Calculated properties

silicon (110) surface, fully hydrogen-terminated with one H per top Si atom, after adsorbing 3.2 H per nm², removal of one surface atom as SiH4(g), A = 1.25 nm² per surface cell / r2SCAN+rVV10 (remark: not checked against measurements; a rebuilt layer, which a real surface needn't reach; an upper bound) / removal energy (at the easiest site found, with any ligands taken from the surface) 2.00 eV